1. Hf3WO8 (P2), neutral hafnium vacancy (site 1 of 3), supercell size: 24 atoms: r2SCAN mean outward shift of the defect site's first shell of neighbours 0.154 Å, largest shift of a host atom 0.240 Å
2. Pt3Ni5 (P4/mmm), (110)-oriented surface, film thickness 9.4 Å: HSE06 density of states within about 0.2 eV of the Fermi level 0.236 states/eV per atom, spin polarisation near the Fermi level -5.84 %, largest spin moment on one atom 1.365 μB
3. K6Pt3GeC17N18 (Cm): HSE06 calculated widest gap near the Fermi level 4.198 eV, calculated gap between filled and empty levels 4.198 eV
4. BiAsS3 (Pnma), (001)-oriented surface, film thickness 6.5 Å: PBEsol electron affinity 4.61 eV
5. BaSrAgSbO6 (I-4): LDA (remark: doubtful: the cell and its end members may not have kept one structure) energy of mixing from Ba2AgSbO6 and Sr2AgSbO6 in the I4/m structure 3.634 meV/atom
6. Pd20Te7 (R-3), gold-for-palladium substitution (site 3 of 4), substituted fraction x = 1/20: HSE06 density of states within about 0.4 eV of the Fermi level 0.332 states/eV per atom
7. CsTiO6I (P312), neutral O interstitial, 27-atom cell: HSE06 calculated widest gap near the Fermi level 3.504 eV, calculated gap between filled and empty levels 3.504 eV
8. Cs2CeI6 (P-3m1): SOGGA volume 43.7 Å³ per atom
9. ordered Sc0.5Al0.5N (P4mm), neutral aluminum vacancy (site 1 of 3), supercell size: 48 atoms: HSE06 (remark: doubtful: the moment doesn't fit the electron count, so bands are partly filled on this k-mesh) calculated widest gap near the Fermi level 0.999 eV, calculated gap between filled and empty levels 0.000 eV, net spin moment of the cell 0.750 μB, largest spin moment on one atom 0.164 μB
10. Ti23PdIr8 (I-4m2): r2SCAN lattice constant a 9.942 Å, lattice constant c 10.05 Å
11. LiAl2In3S4Se4 (P-4): PET-OMAD-S (machine-learned potential) volume 24.4 Å³ per atom
12. SrAgIn2 (Cmcm), neutral indium-on-strontium antisite, supercell size: 32 atoms: LDA density of states within about 0.4 eV of the Fermi level 0.408 states/eV per atom
13. NbW2MoS8 (Pm): HLE17 density of states within about 0.4 eV of the Fermi level 0.323 states/eV per atom
14. Ba4CuZn (P4/mmm), (101) surface, 11.5 Å film: r2SCAN density of states within about 0.2 eV of the Fermi level 0.988 states/eV per atom
15. Pt2Al3 (P-3m1), (11-20)-oriented surface, film thickness 4.2 Å: rMS-RPBEl (remark: doubtful) density of states within about 0.2 eV of the Fermi level 0.457 states/eV per atom
16. ordered AgGa2AsSe0.5S1.5 (C2): HSE06 calculated band gap 1.08 eV